First-principles data

Task: estimate the PET-OMAD-S (machine-learned potential) result for HgGeNAs (P3m1) (in the HgSiNAs lattice).
Answer: lowest q = 0 optical phonon frequency ν_opt (minus sign if imaginary) 43.16 cm⁻¹

Q: What does r2SCAN give for a two-dimensional crystal of WSe2?
A: The lowest q = 0 optical phonon frequency ν_opt (minus sign if imaginary) is 173.5 cm⁻¹.

Task: estimate the PET-OMAD-S (machine-learned potential) result for SnGe (P63mc) (+2.4% (11-20) biaxial strain, out-of-plane dimension fixed).
Answer: lowest q = 0 optical phonon frequency ν_opt (minus sign if imaginary) 38.10 cm⁻¹

Q: What does GFN1-xTB (tight binding) give for wurtzite InN (P63mc) (+3% (0001) biaxial strain, out-of-plane dimension fixed)?
A: The lowest q = 0 optical phonon frequency ν_opt (minus sign if imaginary) is 68.67 cm⁻¹.

Task: estimate the WC result for LiPdSn2 (Fm-3m).
Answer: lowest q = 0 optical phonon frequency ν_opt (minus sign if imaginary) 85.57 cm⁻¹

Task: estimate the LDA result for ilmenite-type LiNbO3 (R-3).
Answer: lowest q = 0 optical phonon frequency ν_opt (minus sign if imaginary) 172.3 cm⁻¹

In experiments on Sc2O3 (Ia-3), the electronic permittivity is 4 (square of refractive index).
Task: estimate the PBEsol result for Sc2O3 (P-3m1).
Answer: lowest q = 0 optical phonon frequency ν_opt (minus sign if imaginary) 186.9 cm⁻¹ and mean high-frequency relative permittivity 5.195

Task: estimate the PBE+D3 result for SnO2 (R32).
Answer: lowest q = 0 optical phonon frequency ν_opt (minus sign if imaginary) -65.45 cm⁻¹

Task: estimate the PBE result for Ga2AlPAs2 (Imm2) (under biaxial strain of +0.5% in the (001) plane).
Answer: lowest q = 0 optical phonon frequency ν_opt (minus sign if imaginary) 76.90 cm⁻¹

Q: What does PBEsol give for vacancy-ordered double perovskite Cs2SnCl6 (Fm-3m) (under biaxial strain of +1% in the (001) plane)?
A: The lowest q = 0 optical phonon frequency ν_opt (minus sign if imaginary) is 48.32 cm⁻¹.

Task: estimate the LDA result for t-Te (uniaxial strain ε = -1.5% along [1-100]).
Answer: lowest q = 0 optical phonon frequency ν_opt (minus sign if imaginary) 77.53 cm⁻¹

Q: What does SevenNet-l3i5 (machine-learned potential) give for CaCuHfO4 (I4mm)?
A: The lowest q = 0 optical phonon frequency ν_opt (minus sign if imaginary) is -56.95 cm⁻¹.